r2SCAN+rVV10 with HSE06 band edges predicts that Sn vacancy in chalcopyrite CdSnAs2 [I-42d] (in the growth that favours it most) has an energy of formation for net charge +2 with the electron chemical potential at the VBM of 1.78 eV, an energy of formation for net charge +1 with the electron chemical potential at the VBM of 1.78 eV, an energy of formation for net charge 0 with the electron chemical potential at the VBM of 1.61 eV and an energy of formation for net charge -1 with the electron chemical potential at the VBM of 2.80 eV.
r2SCAN with HSE06 band edges gives interstitial H in Sr6CaZr(BO3)6 [R-3] (in the growth that favours it most) an energy of formation for net charge +1 with the electron chemical potential at the VBM of -1.69 eV and an energy of formation for net charge -1 with the electron chemical potential at the VBM of 5.72 eV.
r2SCAN+rVV10 with HSE06 band edges predicts that interstitial S in SrAu2S2 [I41/amd] (in the growth that favours it most) (remark: further charges may be stable) has an energy of formation for net charge 0 with the electron chemical potential at the VBM of 1.27 eV, an energy of formation for net charge -1 with the electron chemical potential at the VBM of 3.63 eV and an energy of formation for net charge -2 with the electron chemical potential at the VBM of 5.35 eV.
r2SCAN with HSE06 band edges gives the hydrogen interstitial (H_{i}) in Na2PtSe2 [Cmc2_1] (in the growth that favours it most) an energy of formation for net charge +1 with the electron chemical potential at the VBM of 0.84 eV, an energy of formation for net charge 0 with the electron chemical potential at the VBM of 1.97 eV and an energy of formation for net charge -1 with the electron chemical potential at the VBM of 2.61 eV.
r2SCAN with HSE06 band edges gives substitutional lithium on the zinc site (LiZn) in HgZnS2 [Cm] (site 2a at 0.75 0 0.24, in the growth that favours it most) (remark: further charges may be stable) an energy of formation for net charge +1 with the electron chemical potential at the VBM of 0.75 eV and an energy of formation for net charge -1 with the electron chemical potential at the VBM of 0.99 eV.
r2SCAN+rVV10 with HSE06 band edges gives antisite sulfur on the silicon sublattice (SSi) in SiS2 [P2_1/c] (in the growth that favours it most) an energy of formation for net charge +2 with the electron chemical potential at the VBM of 0.14 eV, an energy of formation for net charge +1 with the electron chemical potential at the VBM of 0.91 eV, an energy of formation for net charge 0 with the electron chemical potential at the VBM of 2.07 eV, an energy of formation for net charge -1 with the electron chemical potential at the VBM of 4.62 eV and an energy of formation for net charge -2 with the electron chemical potential at the VBM of 7.30 eV.
r2SCAN+rVV10 with HSE06 band edges gives the hydrogen interstitial (H_{i}) in SnS2 [R-3m] (in the growth that favours it most) (remark: further charges may be stable) an energy of formation for net charge +1 with the electron chemical potential at the VBM of -0.52 eV and an energy of formation for net charge -1 with the electron chemical potential at the VBM of 3.70 eV.
r2SCAN with HSE06 band edges gives F on O's site in cubic antiperovskite Ca3GeO [Pm-3m] (in the growth that favours it most) an energy of formation for net charge +1 with the electron chemical potential at the VBM of 0.54 eV and an energy of formation for net charge 0 with the electron chemical potential at the VBM of 1.02 eV.
r2SCAN with HSE06 band edges predicts that substitutional magnesium on the dysprosium site (MgDy) in Dy3CuGeSe7 [P6_3] (in the growth that favours it most) (remark: further charges may be stable) has an energy of formation for net charge 0 with the electron chemical potential at the VBM of 1.33 eV and an energy of formation for net charge -1 with the electron chemical potential at the VBM of 1.76 eV.
r2SCAN+rVV10 with HSE06 band edges predicts that Se vacancy in Sc2TeSe2 [Immm] (in the growth that favours it most) (remark: further charges may be stable) has an energy of formation for net charge +2 with the electron chemical potential at the VBM of 0.31 eV.
r2SCAN with HSE06 band edges predicts that substitutional potassium on the barium site (KBa) in BaPd(PO4)2 [C2/m] (in equilibrium with the phases into which the crystal would decompose) (remark: further charges may be stable) has an energy of formation for net charge -1 with the electron chemical potential at the VBM of 1.67 eV.
r2SCAN+rVV10 with HSE06 band edges predicts that a potassium vacancy defect (VK) in KLi2AsSe4 [I-42m] (in the growth that favours it most) (remark: further charges may be stable) has an energy of formation for net charge +3 with the electron chemical potential at the VBM of 2.19 eV, an energy of formation for net charge +1 with the electron chemical potential at the VBM of 1.56 eV, an energy of formation for net charge 0 with the electron chemical potential at the VBM of 1.33 eV and an energy of formation for net charge -1 with the electron chemical potential at the VBM of 1.99 eV.